DFT results

CaRu2Ga3 (space group Cmcm), (110) surface, 18.1 Å film by DFT-PBEsol → work function φ 3.84 eV
CuInHf<sub>2</sub>O<sub>6</sub> (space group R3), neutral missing In atom, supercell of 40 atoms by rVV10 → total magnetic moment per cell 3 Bohr magnetons, largest single-site spin moment (m<sub>max</sub>) 0.531 Bohr magnetons
HfNbCSn (space group P-3m1), neutral C vacancy (next to 6 Hf), 32-atom cell by mBEEF → DOS near E<sub>F</sub> (about ±0.4 eV) 0.445 states/eV per atom
La<sub>4</sub>PdPt<sub>3</sub>Ge<sub>4</sub>N<sub>4</sub> (space group I-42m) by DFT-PBEsol → formation energy per atom -1.02 eV atom⁻¹
VFeCo<sub>4</sub>B<sub>8</sub> (space group C2/m) by DFT-PBEsol → formation energy per atom -0.46 eV atom⁻¹
Cs<sub>2</sub>RbOCl (space group Cmcm) by DFT-HSE06 → calculated maximum gap around the Fermi energy 2.239 eV, calculated occupied-unoccupied gap 2.239 eV
CoRuNi<sub>4</sub>Cu<sub>6</sub> (space group Cm) by DFT-r2SCAN → DOS near E<sub>F</sub> (about ±0.4 eV) 0.718 states/eV per atom, electron spin polarization in an energy window around E<sub>F</sub> -37.22 %, largest single-site spin moment (m<sub>max</sub>) 1.937 Bohr magnetons
Sc<sub>2</sub>PBi (space group R-3m), neutral missing P atom, supercell of 28 atoms by DFT-r2SCAN → DOS near E<sub>F</sub> (about ±0.4 eV) 0.392 states/eV per atom